Relaxed structures from a DFT study of randomly placed Ta atoms on Al sites in NiAl (Pm-3m); 6.1 per 100 lattice sites, or 12% of the Al sites, begun with parallel moments

They can include metastable forms, forms that only their symmetry keeps from distorting, and reference structures, such as a clean host or a free molecule. Many lattices were held, and may come from another functional. Learned potentials proposed many of the starting structures, and made any amorphous part.

A periodic cell (93 Al, 106 Ni and 13 Ta atoms), relaxed in PBEsol with the lattice free:
212
Lattice="-0.0054 -11.5615 5.7792 2.8885 -5.7763 -11.5523 14.4714 2.8977 2.8906" pbc="T T T"
Ta 4.327 -7.25 -10.098
Al 10.132 -4.357 -10.083
Ni 2.863 -5.796 -8.661
Ni 2.844 -8.679 -8.643
Ni 5.774 -8.672 -8.599
Ni 5.76 -5.807 -8.625
Ni 8.722 -5.799 -8.634
Ni 11.58 -5.791 -8.639
Ni 17.34 -2.903 -8.635
Ta 4.323 -12.996 -7.212
Al 4.296 -10.077 -7.188
Al 7.247 -10.106 -7.157
Al 10.152 -10.084 -7.197
Al 4.293 -7.242 -7.177
Al 7.231 -7.22 -7.196
Al 10.163 -7.234 -7.21
Al 13.037 -7.221 -7.215
Al 4.291 -4.358 -7.219
Al 13.039 -4.353 -7.222
Al 15.872 -4.368 -7.215
Al 7.239 -4.344 -7.244
Al 10.164 -4.344 -7.216
Ni 5.769 -14.466 -5.757
Ni 2.856 -14.434 -5.757
Ni 2.868 -11.539 -5.758
Ni 14.464 -8.656 -5.771
Ni 17.313 -8.661 -5.754
Ni 8.702 -8.625 -5.768
Ni 11.604 -8.639 -5.778
Ni 2.839 -5.8 -5.763
Ni 5.739 -5.78 -5.789
Ni 8.723 -5.784 -5.794
Ni 11.607 -5.794 -5.784
Ni 14.458 -5.8 -5.76
Ni 2.858 -2.887 -5.799
Ni 5.733 -2.917 -5.79
Ni 8.713 -2.924 -5.786
Ni 11.615 -2.919 -5.785
Ni 14.438 -2.9 -5.776
Ni 8.711 -11.556 -5.724
Ni 5.733 -11.528 -5.719
Ni 11.601 -11.543 -5.75
Ni 2.846 -8.661 -5.738
Ni 5.766 -8.659 -5.743
Al 10.147 -10.084 -4.35
Ta 7.218 -4.387 -4.359
Al 10.177 -1.442 -4.389
Al 4.34 -15.885 -4.312
Al 7.226 -15.94 -4.294
Al 4.283 -13.007 -4.291
Ta 7.209 -13.013 -4.313
Al 10.163 -12.995 -4.273
Al 13.025 -13.001 -4.331
Al 4.306 -10.087 -4.312
Al 7.237 -10.074 -4.315
Al 13.033 -10.078 -4.328
Al 15.874 -10.093 -4.308
Al 4.315 -7.214 -4.334
Al 7.221 -7.244 -4.346
Al 10.151 -7.208 -4.332
Al 13.039 -7.209 -4.333
Al 15.892 -7.217 -4.307
Al 13.033 -4.354 -4.336
Al 1.423 -4.328 -4.348
Al 4.269 -4.347 -4.344
Al 10.179 -4.346 -4.336
Al 15.894 -4.334 -4.327
Al 13.041 -1.45 -4.341
Al 15.888 -1.45 -4.299
Ni 2.849 -14.458 -2.85
Ni 5.764 -14.451 -2.866
Ni 8.697 -14.474 -2.885
Ni 11.589 -14.484 -2.871
Ni 14.444 -14.444 -2.885
Ni 14.453 -11.552 -2.879
Ni 2.863 -11.534 -2.873
Ni 5.749 -11.539 -2.89
Ni 8.692 -11.531 -2.882
Ni 11.621 -11.523 -2.879
Ni 2.86 -8.648 -2.907
Ni 5.767 -8.649 -2.896
Ni 8.702 -8.626 -2.887
Ni 11.608 -8.632 -2.901
Ni 14.466 -8.632 -2.877
Ni 2.848 -5.783 -2.902
Ni 5.771 -5.78 -2.901
Ni 8.693 -5.777 -2.896
Ni 11.612 -5.78 -2.898
Ni 14.462 -5.764 -2.88
Ni 2.862 -2.895 -2.902
Ni 5.739 -2.895 -2.933
Ni 8.704 -2.896 -2.936
Ni 11.63 -2.887 -2.907
Ni 14.466 -2.908 -2.884
Al 4.315 -12.998 -1.457
Al 7.232 -13.009 -1.451
Al 10.154 -13.016 -1.452
Al 1.423 -10.093 -1.478
Al 4.314 -10.09 -1.463
Al 7.215 -10.098 -1.467
Ta 10.175 -10.066 -1.457
Al 1.41 -7.214 -1.456
Al 4.317 -7.206 -1.488
Al 7.242 -7.202 -1.463
Al 10.152 -4.362 -1.452
Al 1.415 -4.341 -1.473
Al 4.33 -4.335 -1.484
Al 1.427 -1.443 -1.477
Al 12.991 -13.007 -1.444
Ta 15.876 -13.005 -1.424
Al 13.068 -10.084 -1.441
Al 15.9 -10.071 -1.423
Al 10.159 -7.177 -1.44
Al 13.031 -7.203 -1.441
Al 15.89 -7.205 -1.426
Al 7.248 -4.323 -1.441
Al 13.017 -4.329 -1.446
Al 15.89 -4.319 -1.438
Al 4.335 -1.47 -1.43
Al 7.218 -1.455 -1.441
Ta 10.151 -1.482 -1.445
Al 13.064 -1.439 -1.45
Ni 2.875 -8.646 -0.067
Ni 5.772 -8.637 -0.053
Ni 5.758 -11.561 -0.029
Ni 2.867 -11.55 -0.032
Ni 8.682 -11.543 -0.042
Ni 11.612 -11.527 -0.025
Ni 14.459 -11.544 0.02
Ni 8.685 -8.634 -0.041
Ni 11.608 -8.627 0.009
Ni 14.46 -8.637 0.015
Ni 2.882 -5.759 -0.04
Ni 5.775 -5.77 -0.004
Ni 8.706 -5.765 0.005
Ni 11.6 -5.768 0.017
Ni 14.448 -5.752 -0.007
Ni 2.851 -2.907 -0.048
Ni 5.821 -2.895 0.017
Ni 8.695 -2.896 0.035
Ni 11.593 -2.894 0.007
Ni 14.454 -2.885 -0.002
Ni 2.908 -0.036 0.016
Ni 5.791 -0.025 0.013
Ni 8.679 -0.019 0.016
Ni 11.605 0.001 0.001
Ni 14.474 -0.006 0
Al 1.431 -13.026 1.434
Al 4.273 -13.009 1.424
Ta 7.202 -12.987 1.42
Ta 1.444 -10.1 1.441
Al 4.35 -10.137 1.42
Al 7.222 -10.085 1.418
Al 10.137 -10.105 1.43
Al 13.022 -10.092 1.443
Al 15.897 -10.096 1.447
Al 1.415 -7.191 1.423
Al 7.246 -7.212 1.419
Al 10.133 -7.213 1.439
Al 1.391 -4.362 1.443
Ta 4.331 -4.274 1.435
Al 10.144 -4.32 1.441
Al 13.018 -4.32 1.442
Al 13.009 -1.452 1.441
Ta 4.316 -7.254 1.454
Al 13.034 -7.189 1.451
Al 7.268 -4.33 1.462
Al 7.243 -1.459 1.468
Al 10.14 -1.45 1.475
Al 4.363 -1.421 1.471
Al 10.137 1.418 1.474
Al 13.026 1.446 1.457
Ni 2.885 -11.562 2.901
Ni 5.739 -11.59 2.888
Ni 8.699 -11.591 2.876
Ni 11.608 -11.565 2.889
Ni 14.464 -11.549 2.877
Ni 5.795 -8.674 2.908
Ni 8.688 -8.658 2.873
Ni 11.588 -8.653 2.877
Ni 14.47 -8.64 2.874
Ni 8.706 -5.766 2.881
Ni 14.442 -5.754 2.879
Ni 2.86 -5.707 2.908
Ni 5.826 -5.745 2.876
Ni 11.574 -5.744 2.867
Ni 5.802 -2.876 2.917
Ni 8.718 -2.88 2.912
Ni 11.577 -2.892 2.906
Ni 14.412 -2.873 2.866
Ni 11.571 -0.025 2.893
Ni 14.451 -0.013 2.867
Ni 2.908 -8.721 2.952
Al 7.226 -10.158 4.334
Ta 10.153 -10.071 4.344
Al 13.06 -10.103 4.327
Al 10.164 -7.183 4.338
Al 12.988 -7.208 4.328
Al 10.135 -4.327 4.341
Al 13.005 -4.321 4.332
Al 13.007 -1.438 4.335
Al 1.413 -10.148 4.374
Al 4.355 -10.131 4.374
Al 4.349 -7.2 4.357
Ta 7.266 -7.23 4.36
Ni 5.817 -8.691 5.828
Ni 8.688 -8.687 5.821
Ni 11.593 -8.672 5.794
Ni 14.469 -8.66 5.767
Ni 11.566 -5.745 5.788
Ni 14.428 -5.747 5.762
Al 13.016 -7.209 7.208

A periodic cell (93 Al, 106 Ni and 13 Ta atoms), relaxed in PBEsol with the lattice free:
212
Lattice="-2.8801 5.7878 -11.5797 2.8815 -11.5675 -5.786 -14.4047 -2.8923 0.0021" pbc="T T T"
Al -7.22 -7.255 -15.865
Al -12.976 -7.221 -15.933
Al -10.125 -7.248 -15.875
Al -4.286 -7.244 -15.873
Al -4.307 -4.363 -15.89
Al -7.215 -4.338 -15.868
Al -1.418 -4.342 -15.928
Ni -11.575 -8.689 -14.451
Ni -14.391 -5.768 -14.492
Ni -11.556 -5.762 -14.478
Ni -2.83 -5.806 -14.465
Ni -0.004 -5.787 -14.47
Ni -14.404 -2.871 -14.512
Ni -11.544 -2.864 -14.482
Ni -8.683 -2.865 -14.457
Ni -5.72 -2.881 -14.452
Ni -2.851 -2.885 -14.47
Ni -8.665 -8.7 -14.426
Ni -8.669 -5.769 -14.449
Ni -5.751 -5.794 -14.438
Al -12.982 -10.153 -13.006
Al -10.112 -10.142 -13
Ta -12.985 -7.216 -13.007
Al -10.113 -7.214 -13.022
Ta -7.211 -7.219 -12.995
Al -4.276 -7.21 -13.016
Al -1.415 -7.234 -13.01
Al -4.286 -4.36 -13.024
Al -12.989 -4.288 -13.03
Al -10.114 -4.33 -13.015
Al -7.207 -4.294 -13.022
Al -1.443 -4.335 -13.018
Al -13.01 -1.456 -13.03
Al -15.836 -1.425 -13.023
Ta -10.106 -1.413 -13.017
Al -7.195 -1.446 -13.012
Ta -4.284 -1.433 -12.966
Al -1.397 -1.424 -13.027
Ta -7.197 1.464 -13.011
Al -4.264 1.491 -13.012
Ni -11.552 -8.71 -11.553
Ni -8.667 -8.691 -11.563
Ni -5.737 -8.66 -11.579
Ni -2.864 -8.658 -11.602
Ni 0.01 -8.687 -11.568
Ni -14.414 -5.759 -11.551
Ni -2.839 -5.778 -11.575
Ni -0.014 -5.793 -11.565
Ni -11.569 -5.737 -11.551
Ni -8.647 -5.737 -11.559
Ni -5.751 -5.748 -11.581
Ni -11.555 -2.868 -11.557
Ni -8.658 -2.88 -11.571
Ni -5.737 -2.911 -11.562
Ni -2.847 -2.904 -11.557
Ni -14.447 -0.004 -11.559
Ni -14.431 2.881 -11.569
Ni -5.718 2.905 -11.555
Ni -14.43 -2.87 -11.546
Ni -11.577 0.002 -11.523
Ni -8.623 0.01 -11.533
Ni -5.729 0.033 -11.54
Ni -2.843 0.034 -11.548
Ni -11.573 2.862 -11.529
Ni -8.626 2.88 -11.52
Ni -2.865 2.91 -11.548
Al -7.185 -10.133 -10.162
Al -4.313 -10.142 -10.177
Al -4.306 -7.169 -10.188
Al -10.083 -10.156 -10.11
Al -12.966 -10.14 -10.118
Al -12.998 -7.226 -10.096
Ta -10.113 -7.21 -10.127
Al -7.193 -7.2 -10.116
Al -1.424 -7.226 -10.14
Al -12.993 -4.318 -10.113
Al -10.099 -4.284 -10.112
Al -7.204 -4.329 -10.119
Al -4.294 -4.32 -10.133
Al -1.409 -4.341 -10.116
Al -10.088 -1.467 -10.083
Al -12.993 -1.443 -10.099
Al -7.181 -1.447 -10.115
Al -4.303 -1.443 -10.088
Al -1.45 -1.435 -10.113
Al -15.856 1.447 -10.112
Al -13.023 1.426 -10.08
Ta -10.089 1.422 -10.085
Al -4.302 1.45 -10.104
Al -7.156 1.456 -10.073
Al -1.444 1.458 -10.096
Al -4.299 4.338 -10.125
Ni -5.694 -8.6 -8.774
Ni -2.923 -8.602 -8.79
Ni -11.513 -11.601 -8.68
Ni -8.613 -11.586 -8.704
Ni -11.541 -8.692 -8.673
Ni -8.619 -8.669 -8.686
Ni -0.024 -8.688 -8.693
Ni -11.541 -5.75 -8.675
Ni -8.659 -5.757 -8.682
Ni -5.729 -5.753 -8.7
Ni -2.871 -5.758 -8.71
Ni 0.008 -5.795 -8.672
Ni -14.425 -2.89 -8.668
Ni -11.559 -2.887 -8.664
Ni -8.623 -2.892 -8.666
Ni -5.758 -2.918 -8.694
Ni -2.852 -2.907 -8.694
Ni -0.01 -2.862 -8.668
Ni -5.741 0.003 -8.654
Ni -2.859 0.008 -8.674
Ni -2.878 2.887 -8.674
Ni -14.444 -0.021 -8.646
Ni -11.558 -0.024 -8.632
Ni -8.617 -0.019 -8.628
Ni -8.624 2.889 -8.635
Ni -5.705 2.904 -8.645
Al -12.951 -7.214 -7.262
Al -7.181 -7.204 -7.256
Al -1.455 -7.223 -7.272
Al -10.099 -4.328 -7.253
Al -7.199 -4.349 -7.26
Al -4.305 -4.337 -7.262
Al -1.415 -4.34 -7.261
Al -4.304 -1.46 -7.283
Al -10.069 -13.013 -7.234
Al -10.069 -10.131 -7.248
Ta -7.109 -10.13 -7.248
Ta -4.338 -10.148 -7.239
Ta -1.536 -10.119 -7.23
Al 1.45 -10.138 -7.244
Al 1.441 -7.253 -7.24
Al -10.082 -7.23 -7.232
Al -4.312 -7.199 -7.244
Al -12.979 -4.323 -7.235
Al -12.996 -1.461 -7.219
Al -10.096 -1.458 -7.244
Al -7.179 -1.477 -7.248
Al -1.437 -1.441 -7.238
Al -10.081 1.409 -7.189
Al -4.301 1.44 -7.228
Al -1.443 1.447 -7.224
Al -7.187 1.452 -7.233
Ni -11.506 -11.577 -5.81
Ni -8.619 -11.557 -5.79
Ni -0.004 -11.568 -5.77
Ni -11.519 -8.675 -5.814
Ni -8.619 -8.674 -5.808
Ni 0.02 -8.709 -5.799
Ni -11.538 -5.774 -5.82
Ni -8.654 -5.764 -5.822
Ni -5.77 -5.76 -5.817
Ni -2.847 -5.756 -5.817
Ni 0.033 -5.75 -5.823
Ni -14.4 -2.898 -5.787
Ni -11.542 -2.897 -5.819
Ni -8.666 -2.912 -5.839
Ni -5.741 -2.93 -5.846
Ni -2.859 -2.9 -5.84
Ni 0.019 -2.874 -5.815
Ni -14.417 -0.03 -5.769
Ni -11.548 -0.034 -5.789
Ni -8.632 -0.048 -5.817
Ni -5.756 -0.02 -5.84
Ni -2.859 -0.008 -5.817
Ni -5.762 -11.632 -5.684
Ni -2.916 -11.635 -5.672
Ni -5.738 -8.604 -5.716
Ni -2.961 -8.619 -5.687
Al -10.087 -10.111 -4.365
Al -12.955 -7.216 -4.377
Al -10.095 -7.225 -4.38
Al -7.227 -7.204 -4.374
Ta -1.396 -7.218 -4.39
Al 1.482 -7.223 -4.369
Al -4.296 -4.351 -4.375
Al -12.968 -4.332 -4.361
Al -10.114 -4.337 -4.396
Al -7.217 -4.332 -4.383
Al -1.415 -4.292 -4.361
Al -12.975 -1.457 -4.353
Al -10.106 -1.478 -4.392
Al -7.212 -1.512 -4.424
Ta -4.296 -1.468 -4.387
Al -4.337 1.452 -4.374
Al -7.21 -10.099 -4.325
Al -4.332 -7.166 -4.296
Al -1.403 -1.441 -4.348
Al -1.446 1.429 -4.339
Ni -8.675 -5.771 -2.964
Ni -8.622 -0.102 -3.006
Ni -5.825 -0.093 -2.998
Ni -11.542 -5.789 -2.928
Ni -5.792 -5.752 -2.924
Ni -2.819 -5.758 -2.889
Ni 0.038 -5.759 -2.909
Ni -14.378 -2.882 -2.894
Ni -11.543 -2.9 -2.911
Ni -8.688 -2.909 -2.947
Ni -5.755 -2.911 -2.931
Ni -2.854 -2.875 -2.885
Ni 0.027 -2.867 -2.916
Ni -2.908 0.005 -2.896
Ta -10.114 -4.349 -1.454
Al -7.225 -4.311 -1.453
Al -10.084 -1.457 -1.452
Al -12.994 -4.339 -1.446
Al -7.22 -1.496 -1.435
Al -4.335 -1.44 -1.418
Al -1.426 -1.434 -1.447
Ni -14.399 -2.892 -0.001

A periodic cell (93 Al, 106 Ni and 13 Ta atoms), relaxed in PBEsol with the lattice free:
212
Lattice="-0.003 -5.7552 11.6567 -8.6365 8.6329 5.8307 -11.5299 -8.6459 -2.9178" pbc="T T T"
Al -12.911 -7.183 -1.531
Al -10.07 -7.182 -1.444
Ni -11.518 -8.664 -0.096
Ni -14.45 -5.756 -0.138
Ni -11.512 -5.72 0.005
Ni -8.657 -5.762 0.064
Ni -8.677 -2.863 0.097
Ni -5.834 -2.907 0.114
Al -4.352 -1.452 1.434
Al -1.393 -1.477 1.378
Ta -12.995 -7.198 1.456
Al -10.107 -7.22 1.477
Al -15.818 -4.341 1.461
Al -12.994 -4.314 1.488
Al -10.121 -4.31 1.511
Al -7.259 -4.327 1.524
Al -4.342 -4.341 1.505
Al -12.961 -1.45 1.456
Al -10.106 -1.407 1.497
Al -7.262 -1.422 1.516
Ni -2.833 0.002 2.656
Ni -2.853 -2.878 2.811
Ni -11.527 -11.523 2.916
Ni -8.672 -8.645 2.939
Ni -5.801 -5.764 2.944
Ni -17.254 -2.92 2.934
Ni -14.408 -2.889 2.939
Ni -11.538 -2.853 2.947
Ni -5.79 -2.869 2.933
Ni -17.245 -0.051 2.931
Ni -20.086 -0.037 2.9
Ni -14.389 -0.026 2.913
Ni -11.539 0.006 2.932
Ni -5.793 0.035 2.86
Ni -8.62 2.863 2.944
Ni -5.751 2.872 2.889
Ni -11.526 -8.625 3.014
Ni -11.538 -5.739 2.957
Ni -8.68 -5.744 2.951
Ni -8.686 -2.858 2.962
Ni -8.666 0.026 2.965
Ni -14.404 -5.742 3.051
Al -4.308 -4.295 4.343
Al -10.081 -10.105 4.367
Al -10.087 -7.174 4.385
Al -7.228 -7.2 4.35
Al -15.843 -4.31 4.425
Al -12.961 -4.29 4.411
Al -10.109 -4.286 4.393
Al -7.222 -4.295 4.383
Al -18.681 -1.482 4.372
Al -15.823 -1.483 4.408
Al -12.972 -1.436 4.396
Al -10.107 -1.41 4.398
Al -7.212 -1.406 4.392
Ta -4.287 -1.401 4.37
Ta -1.453 -1.4 4.359
Ta -15.827 1.432 4.39
Al -12.965 1.408 4.398
Al -10.094 1.44 4.404
Al -7.185 1.432 4.406
Ta -4.284 1.42 4.388
Ta -13.03 4.269 4.384
Al -10.045 4.266 4.419
Al -7.151 4.288 4.384
Al -12.934 -10.098 4.453
Al -12.94 -7.162 4.462
Ni -11.468 -11.533 5.849
Ni -11.481 -8.62 5.842
Ni -8.657 -8.638 5.768
Ni -5.773 -5.757 5.777
Ni -8.674 -5.736 5.782
Ni -11.541 -2.871 5.849
Ni -8.681 -2.859 5.815
Ni -5.756 -2.86 5.837
Ni -17.28 -0.023 5.85
Ni -8.652 0.014 5.847
Ni -11.53 5.692 5.833
Ni -8.567 5.703 5.844
Ni -14.404 -8.622 5.866
Ni -14.397 -5.73 5.885
Ni -11.513 -5.731 5.852
Ni -17.284 -2.904 5.864
Ni -14.388 -2.884 5.872
Ni -2.846 -2.86 5.943
Ni -14.41 -0.013 5.878
Ni -11.539 -0.003 5.871
Ni -5.774 0.018 5.922
Ni -14.45 2.867 5.948
Ni -11.541 2.86 5.872
Ni -8.599 2.863 5.865
Ni -5.733 2.876 5.885
Ni -2.831 0.03 6.094
Al -10.064 -10.062 7.246
Al -7.238 -7.192 7.19
Al -4.343 -7.248 7.243
Al -7.245 -4.303 7.242
Al -12.939 -10.063 7.26
Al -15.852 -7.197 7.278
Al -12.947 -7.19 7.289
Al -10.074 -7.177 7.255
Ta -4.311 -4.351 7.289
Al -15.851 -4.321 7.298
Al -12.958 -4.32 7.301
Al -10.086 -4.298 7.272
Al -1.396 -4.316 7.304
Al -15.861 -1.454 7.304
Al -12.968 -1.453 7.301
Al -18.733 -1.448 7.3
Al -10.092 -1.437 7.281
Al -7.221 -1.446 7.288
Al -15.881 1.411 7.346
Al -12.982 1.429 7.315
Al -10.077 1.429 7.294
Al -7.198 1.45 7.316
Al -10.051 4.283 7.276
Al -7.166 4.306 7.309
Al -4.331 -1.424 7.355
Al -4.333 1.466 7.377
Ni -5.853 -8.669 8.614
Ni -11.473 -11.472 8.71
Ni -8.617 -11.521 8.716
Ni -14.398 -8.628 8.692
Ni -11.496 -8.622 8.713
Ni -8.647 -8.628 8.653
Ni -17.279 -5.789 8.721
Ni -14.408 -5.769 8.714
Ni -11.505 -5.754 8.712
Ni -8.655 -5.762 8.704
Ni -5.863 -5.774 8.659
Ni -17.288 -2.904 8.737
Ni -14.411 -2.894 8.734
Ni -11.532 -2.89 8.721
Ni -8.654 -2.877 8.712
Ni -5.783 -2.876 8.737
Ni -11.543 -0.013 8.718
Ni -8.638 -0.005 8.707
Ni -11.509 2.872 8.725
Ni -8.628 2.884 8.732
Ni -8.626 5.742 8.725
Ni -2.84 -5.733 8.831
Ni -2.882 -2.895 8.788
Ni -14.416 -0.025 8.755
Ni -5.793 0.012 8.781
Ni -5.77 2.89 8.794
Al -10.082 -1.453 10.132
Al -10.076 1.426 10.136
Al -7.255 -10.078 10.216
Ta -12.955 -10.031 10.191
Al -10.035 -10.046 10.2
Al -15.835 -7.228 10.158
Al -12.949 -7.169 10.177
Al -10.109 -7.201 10.194
Ta -7.255 -7.235 10.203
Ta -4.329 -7.185 10.185
Al -18.726 -4.37 10.164
Al -15.84 -4.355 10.165
Al -12.967 -4.351 10.164
Al -10.09 -4.333 10.17
Al -7.224 -4.321 10.162
Al -4.366 -4.301 10.213
Al -1.414 -4.299 10.228
Al -15.851 -1.46 10.16
Al -12.975 -1.468 10.162
Al -7.221 -1.44 10.177
Al -4.333 -1.432 10.194
Al -12.983 1.432 10.16
Al -7.207 1.447 10.184
Al -10.088 4.323 10.193
Al -7.204 4.323 10.21
Ni -17.249 -5.801 11.611
Ni -14.402 -5.789 11.619
Ni -11.532 -5.755 11.646
Ni -2.88 -5.753 11.632
Ni -17.272 -2.923 11.59
Ni -14.412 -2.916 11.583
Ni -11.53 -2.896 11.586
Ni -8.64 -2.89 11.595
Ni -5.806 -2.866 11.621
Ni -2.881 -2.827 11.63
Ni -14.43 -0.031 11.586
Ni -11.515 -0.026 11.559
Ni -8.648 0.005 11.618
Ni -5.772 0.008 11.615
Ni -11.535 2.835 11.567
Ni -8.644 2.844 11.616
Ni -14.415 -8.617 11.654
Ni -11.519 -8.625 11.686
Ni -8.674 -5.761 11.659
Ni -5.829 -5.758 11.684
Al -4.349 -4.287 13.04
Al -15.862 -1.472 13.028
Al -12.977 -1.461 13.046
Al -15.837 -7.22 13.12
Ta -18.665 -4.352 13.104
Al -15.805 -4.362 13.063
Al -12.966 -4.336 13.079
Al -10.101 -4.347 13.117
Al -7.249 -4.29 13.105
Ta -10.068 -1.5 13.08
Al -7.181 -1.435 13.095
Al -4.356 -1.411 13.068
Al -7.185 1.42 13.107
Ta -10.105 1.451 13.109
Ni -14.429 -2.899 14.486
Ni -11.54 -2.89 14.576
Ni -11.478 -0.107 14.611
Ni -8.615 -0.041 14.585
Ni -5.728 -0.007 14.561
Ni -8.614 2.845 14.611
Al -7.156 1.38 16.032
Al -10.034 1.391 16.067
